Calculated properties

initially clean Si(111)-(2×2) adatom–rest-atom surface after adsorption of 11.7 I atoms per nm², 1.53 nm² cell by r²SCAN+rVV10 (remark: a rebuilt layer, which a real surface needn't reach; from a provisional projection) -> initial-state average ICOHP of the back bonds to Si left unbroken, for surface Si that gains 1 added I neighbors -5.23 eV, back-bond strength as mean ICOHP after modification, intact Si–Si bonds of surface Si bonded to 1 added I -5.34 eV
CoSi2 grown by thermal ALD on Co/Si-terminated CoSi2(110) with sequential pulses of Co(Me-AMD)2 and then Si3H8, doses: 10 Pa for 2 s then 100 Pa for 10 s, with 5 s purges, Me-amd: N,N'-dimethylacetamidinate by a mean-field microkinetic model on RPBE//rev-vdW-DF2 (worse than guessing on published processes) (remark: this model missed its lab check; the model has no sink for the precursor's carbon, so any that stays limits growth; no growth of CoSi2; that may be false, as this functional puts deposition too far uphill; not yet steady) -> net Co growth per cycle at 100 °C 0.00 atoms/nm², net Si growth per cycle at 100 °C 0.0089 atoms/nm²
amorphous Ga-Zn oxide (Ga:Zn = 1:1), Zn atom (neighbours O at 1.97, 1.98 and 2.06 Å; H at 1.62 Å; nearest metal Ga at 3.02 Å; 1.62 Å from the defect) at interstitial H (charge -1; as H on metal; nearest metals Zn at 1.6 Å, Zn at 1.7 Å, Ga at 3.2 Å, Ga at 3.2 Å and Ga at 3.5 Å) by LAK on r²SCAN geometries (remark: such values missed their lab check; a learned potential made the glass; usually not the lowest form at this charge; includes a lasting rearrangement of the glass) -> ⁶⁷Zn quadrupole coupling C_Q (eQV_zz/h) -23.0 MHz, quadrupolar asymmetry parameter ηQ 0.66
4H-SiC(000-1) slab whose top C atoms each carry one F, etch step (*Si)3CF + F(g) → (*Si)2CF2 + *Si• (F• breaking the C-Si back bond, from the C side), 0.98 nm² cell by RPBE//r²SCAN+rVV10 (remark: not checked against measurements; a ligand bridges two atoms, which the equation doesn't show; on the hexagonally stacked one of this polytype's two terraces) -> energy of reaction, separated reactants to product 0.19 eV
Zr(N(CH3)2) adsorbed on Al-terminated D023-ZrAl3(110) by rev-vdW-DF2 -> shortest Zr–Al bond length between adsorbate and surface 2.80 Å, d(Zr–N) in the adsorbate 2.03 Å, r_max(C–N), adsorbate-internal bonds 1.45 Å, d(Zr–C) in the adsorbate 2.73 Å
sphalerite ZnTe, Si at the Te position, charge -2, no free-carrier scattering, 1e20 defects/cm³ by HSE06 (partly with r²SCAN force constants) + T-matrix and Boltzmann transport (remark: the same calculation in r2SCAN missed its lab check on dopants that give free carriers; the change in the bonds probably reaches beyond the atoms calculated) -> average defect scattering rate of 0.5 THz phonons from mass contrast alone 0.052 ns⁻¹, average defect scattering rate of 1 THz phonons from mass contrast alone 0.94 ns⁻¹, average defect scattering rate of 1.5 THz phonons from mass contrast alone 7.2 ns⁻¹, average defect scattering rate of 2 THz phonons from mass contrast alone 27 ns⁻¹
rock salt ZnO with Zr on 2.08% of the cation sites and compensating vacancies on 2.08% of the cation sites, stress-free, one quasi-random Zn46ZrO48 cell by HSE06 on r²SCAN+rVV10 geometries (remark: this method missed its lab check) -> computed VBM–CBM gap (counting any defect levels) 2.86 eV
gas-phase silylation reaction WBr5 + SiH2Cl2 → W(SiHCl2)Br4 + HBr by transition-state theory with Eckart tunneling on ωB97M-V//ωB97X-D3(BJ) (remark: not checked against measurements; strong spin-orbit coupling is left out) -> log10 k_HPL at 100 °C (k in cm³/molecule/s) -30.5, log10 k_HPL at 200 °C (k in cm³/molecule/s) -27.3, log10 k_HPL at 300 °C (k in cm³/molecule/s) -25.1, log10 k_HPL at 400 °C (k in cm³/molecule/s) -23.5
gaseous CoCp(C2Me2)(CO), name: (2-butyne)(carbonyl)(cyclopentadienyl)cobalt by ωB97M-V//ωB97X-D3(BJ) (remark: not checked against measurements) -> vertical detachment energy of the isomerized anion 1.73 eV
amorphous In-Ga-O with In:Ga = 2:1, In atom (bonded to 6 O; to 5 O without the defect; 2.07 Å from the defect) at an O vacancy (charge +2; the missing O was bonded to 3 In and 1 Ga; nearest metals Ga at 1.8 Å, In at 2.1 Å, In at 2.1 Å, In at 2.6 Å and Ga at 3.8 Å) by HSE06 on r²SCAN geometries (remark: such values missed their lab check, which had only other elements; a learned potential made the glass; includes a lasting rearrangement of the glass) -> ¹¹⁵In quadrupolar coupling constant C_Q -182 MHz
reaction Al(EtCp)(CH3)* → Al(EtCp)* + CH3* on Al/Ru-terminated RuAl(110) by harmonic transition-state theory on RPBE//rev-vdW-DF2 (remark: an adsorbate's ring lies on the surface, and has nearly left its metal) -> lg(k_fwd/s⁻¹) at 200 °C 4.1, lg(k_fwd/s⁻¹) at 300 °C 5.5, lg(k_fwd/s⁻¹) at 400 °C 6.4
product complex of the gas-phase ligand exchange Ti(N(CH3)2)2Cl2 + Si2H6 → TiH(N(CH3)2)Cl2 + CH3N(CH3)SiH2SiH3, singlet by ωB97X-D3(BJ) -> Si-N internuclear distance for the bond formed in going from reactants to products 1.79 Å, Mayer bond order of the new Si–N bond made by the reaction 0.88
Ti (P63/mmc, no. 194), kink in the close-packed steps (A and B in turn) on the (0001) surface, unreconstructed, from the vicinal (-1 3 -2 18) surface with kinks 7.2 Å apart and terraces 9.0 Å wide, mean of the A and B steps by RPBE on rescaled PBEsol geometries (remark: the same calculation in r2SCAN+rVV10 missed its lab check; not converged with the slab's thickness or the k-mesh) -> kink formation energy Ek 96 meV, inverse linear density of thermal kinks estimated at 25 °C with no kink–kink interaction 6.4 nm, inverse linear density of thermal kinks estimated at 200 °C with no kink–kink interaction 1.8 nm, inverse linear density of thermal kinks estimated at 400 °C with no kink–kink interaction 1.0 nm
5-atom Au nanocluster on a bare rutile TiO2(110) support, lowest form found, unreacted with the surface by rev-vdW-DF2 (remark: the same calculation in r2SCAN+rVV10 missed its lab check; depends on the slab's thickness) -> Eb/n relative to isolated adatoms (positive = attractive) 1.48 eV, reaction energy for cluster(N) → cluster(N−1) + isolated adatom, all adsorbed 1.62 eV, E_f/atom, referenced to the bulk metal 1.13 eV, Eb/n relative to isolated gas-phase atoms (positive = bound) 2.24 eV, E_frag (3 + 2 atoms, fragments adsorbed) 1.04 eV
reaction Ni(CH3N(CH3)CH2C(CH3)O)(dmap)* → Ni(dmap)* + CH3N(CH3)CH2C(CH3)O* on Ni/Si-terminated NiSi(010) (axes b < a < c), dmap: 1-dimethylamino-2-propoxide by rev-vdW-DF2 (remark: the saddle has no imaginary mode on a rigid slab; the surface itself rearranges; an earlier saddle may be higher) -> d(Ni–O) at the transition state for the bond being cleaved 2.86 Å, transition-state net Bader charge of the adsorbate -1.63 e, zero-point energy correction to the forward activation energy -0.02 eV
amorphous mixed oxide of indium, gallium and zinc in the atomic proportions 1:4:1, O atom (bonded to 3 Ga; 2.67 Å from the defect) at an O vacancy (charge +2; the missing O was bonded to 1 In, 2 Ga and 1 Zn; nearest metals Ga at 1.9 Å, Zn at 2.2 Å, In at 2.3 Å, Ga at 2.4 Å and Ga at 3.5 Å) by DFT (r2SCAN) (remark: not checked against measurements; a learned potential made the glass; includes a lasting rearrangement of the glass; without the cell's charged background, about 0.2 eV higher per unit of positive charge; with the core hole its sign may differ) -> initial-state O 1s core-level shift (CLS) from the mean O binding energy in the defect-free film -0.30 eV, initial-state ΔBE(O 1s) vs. the same atom without the defect 0.09 eV